a 5-atom Fe cluster on monolayer MoTe2, lowest form found, unreacted with the surface by GGA-PBEsol (remark: the same calculation in r2SCAN+rVV10 missed its lab check; rests on an intact structure that is metastable against reacting with the surface) => energy to split into adsorbed clusters of 3 and 2 atoms 0.31 eV